Simulation summary

3C-carborundum, Ge at the C position, neutral, defect concentration 1 × 10²⁰ cm⁻³ | r2SCAN + T-matrix and Boltzmann transport (remark: this method missed its lab check; may not be converged in the phonon mesh) | lattice thermal conductivity at 300 K (with only the defect's mass change): 239 W/(m K) | lattice thermal conductivity at 300 K (with only the defect's force-constant change): 342 W/(m K)